La2Ni2O5 (space group C2/c) by r2SCAN+U → shear modulus μ 41 GPa, modulus of elasticity in tension 111 GPa
CdI2-type tin diselenide, (0001) surface plane, slab: large by RPBE → RPBE-calculated oxygen adsorption energy ΔE_O* 2.28 eV, energy of adsorption of OOH (GGA-RPBE) 4.82 eV, E_ads(O) − E_ads(OOH) (RPBE) -2.54 eV
Sr2Mg3Se5 (space group C2/m) by r2SCAN+rVV10 → bulk modulus B 56 GPa
Ti7TaC8 (titanium tantalum carbide) (space group Fm-3m), hydrogen interstitial defect (H_i) by DFT (r2SCAN) (remark: in a cell of 16 atoms) → interstitial hydrogen binding energy -1.13 eV, relaxation volume of one H interstitial 2.6 Å³
Te2SO7 (space group Pmn21) by r2SCAN+rVV10 → ρ_calc 4.66 g/cm3, E_compound − E_competing phases -46 meV/atom, energy of cohesion 4.04 eV/atom; vs lab value: density = 4.61 g/cm³ (calculated from X-ray cell)
nickel orthosilicate olivine by r2SCAN+U+rVV10 → formation energy -2.04 eV/atom; vs lab value: formation enthalpy = -1397 kJ/mol, or -2.0688 eV/atom (298 K)
Zr2N2Te (space group P63/mmc) by DFT (r2SCAN) → formation energy -1.66 eV/atom
AgCuO2 (space group C2/m) by r2SCAN+U+rVV10 → shear modulus μ 21 GPa, modulus of elasticity in tension 57 GPa
Ti3Sn2C2 (titanium tin carbide) (space group R-3m) by DFT (r2SCAN) → ρ_calc 6.48 g/cm3, energy of cohesion 5.78 eV/atom, DOS at the Fermi level 0.327 per eV per atom
IrPd8Au3Sb12 (iridium palladium gold antimonide) (space group P-31m) by DFT (r2SCAN) → magnetic moment 0.00 μ_B/atom
KBa3Ir2Ta2O12 (space group Pn-3m) by DFT-PBEsol → formation energy -2.37 eV/atom
BaAgCuSiS4 (space group I-4) by hybrid DFT (HSE06) → calculated E_gap 2.34 eV
NaTlCu12Al16Th2O48 (space group Fm-3), (111) surface plane by DFT (r2SCAN) → specific surface energy 1.63 J/m2
YIr3B (yttrium iridium boride) (space group Pm-3m), (111) surface plane by RPA, on RPBE's structures → RPA adsorption energy of CO -1.93 eV
LaTmSe3 (lanthanum thulium selenide) (space group Cmcm) by r2SCAN+rVV10 → formation energy -2.28 eV/atom
Al2CTe (space group I-42d), (102) surface plane by DFT (r2SCAN) → specific surface energy 1.09 J/m2
211 MAX phase vanadium aluminum carbide by hybrid DFT (HSE06) → calculated E_gap 0.00 eV; vs lab value: band gap = 0 eV (MAX phase, a metal, no gap)
HfTaB4 (hafnium tantalum boride) (space group P6/mmm) by DFT (r2SCAN) → shear modulus μ 236 GPa, modulus of elasticity in tension 554 GPa
intermetallic Pd3Al4 (space group R3), NM calculation by DFT (r2SCAN) → ρ_calc 6.05 g/cm3, energy of cohesion 4.49 eV/atom, DOS at the Fermi level 0.283 per eV per atom
BiIn2S4 (bismuth indium sulfide) (space group Imma) by HSE06 with spin-orbit coupling → SOC-induced band gap narrowing (HSE06) 0.00 eV
Cs2Sn(IO3)6 (space group R-3) by DFT (r2SCAN) → bulk modulus B 25 GPa
KRu2P2 (potassium ruthenium phosphide) (space group I4/mmm) by DFT (r2SCAN) → magnetic moment 0.00 μ_B/atom
AgSnF6 (space group P-1) by r2SCAN+rVV10 → bulk modulus B 35 GPa
Zr4Si5Se3 (space group P4mm) by DFT-PBEsol → magnetic moment 0.00 μ_B/atom
Ba2In2O5 (barium indate) (space group Pnma) by r2SCAN+U → ρ_calc 6.32 g/cm3, E_compound − E_competing phases 2 meV/atom
intermetallic ScGa6 (space group P4/nbm) by DFT (r2SCAN) → bulk modulus B 77 GPa
SrCaNd2Ga2O8 (space group P21) by rev-vdW-DF2 → ρ_calc 6.24 g/cm3, E_compound − E_competing phases 41 meV/atom
LiIn7Ge7O24(SO4) (space group P1) by DFT (r2SCAN) → formation energy -1.79 eV/atom
CrV5F24 (chromium vanadium fluoride) (space group P2) by r2SCAN+rVV10 (remark: the magnetic order is undecided) → magnetic moment 0.00 μ_B/atom
CsZr3N4 (space group R-3m) by DFT (r2SCAN) → magnetic moment 0.00 μ_B/atom
TaWB2 (space group C2/m) by DFT-PBEsol → shear modulus μ 210 GPa, modulus of elasticity in tension 521 GPa
Sb4Te (space group P3m1) by r2SCAN+rVV10 → atomic volume 31.1 Å³/atom